DFT (PBEsol) run on CrAlB3 in Cm, C substituting for B (site 2 of 3), 1 in 18 finished: ΔE_sub = 1.36 eV
PET-OMAD-S (machine-learned potential) run on Ir2PtNiSi4 in Pm, Zn substituting for Ir (next to 2 Ir, 2 Ni and 6 Si), 1 in 8 finished: ΔE_sub = 1.83 eV